compound, space group, functional, density ρ [g/cm^3], E_compound − E_competing phases [meV per atom], cohesive energy (E_coh) [eV atom⁻¹], DOS at E_F [per eV per atom]
trigonal UTa2C2, P-3m1, r²SCAN, 14.64, 152, 7.77, 0.72
U3Ni6Si2, Im-3m, r²SCAN, 11.71, 41, 5.32, 1.08